Computed values

crystal	system	theory	remark	E_bind(H) w.r.t. H_i 5.1 Å into GaN, positive if bound, EF at CBM(GaN) [eV]
an N vacancy with added H near the interface of Al2SiO5 on GaN(0001)	1.5 Å into the GaN from interface 1, the Ga face, (0001), of GaN against Al2SiO5	r2SCAN meta-GGA	one site in one model; the defect moves or rebonds away from this site; the passivant doesn't stay bonded at the defect; not checked against measurements	1.99